Calculated properties

ωB97X-D3(BJ) run on gaseous CoCp(PF3)⁺, quartet, cation of: (cyclopentadienyl)(trifluorophosphine)cobalt (remark: a ground state's spin is unsure) finished: stockholder (Hirshfeld) charge on Co = 0.38 e, Hirshfeld partial charge on the cyclopentadienyl (Cp) ligand = 0.28 e, net Hirshfeld charge of the PF3 fragment = 0.35 e, Co Hirshfeld spin population = 2.52, Hirshfeld spin population on the Cp ligand = 0.42, Hirshfeld group spin population of the PF3 fragment = 0.06